Simulation summary

HSE06 ΔSCF on r²SCAN+rVV10 geometries predicts that an F atom (in a molecule with no bond to the surface; bonded to Cl; 2.0 Å above the adsorbate-free surface's top heavy atom) of intact adsorbed ClF3 on bare amorphous InGaZnO4 (coverage 0.86 per nm²) (remark: its lab check passed, but had no case like this; one small patch, and a learned potential made the glass; partly dissociated, with a bond stretched by over 18%; at best metastable, as a reacted form is lower; less sure, as electrons probably drifted into a level that the hole pulls down; a charge-transfer final state, so the main line may lie higher) has a F 1s binding energy (referenced to the vacuum level of the adsorbate-free surface, calibrated to one measured line) of 690.81 eV.